Calculated properties

Task: estimate the rVV10 result for bcc K.
Answer: longitudinal wave velocity v$_{l}$ 2.49 km/s, S-wave velocity V$_{S}$ 1.14 km/s and T$_{D}$ 86.5 K
As measured, K (Im-3m) has a longitudinal speed of sound of 2600 m/s (bcc, 293 K), a transverse speed of sound of 1230 m/s (bcc) and a Debye temperature of 100 K (approximate value).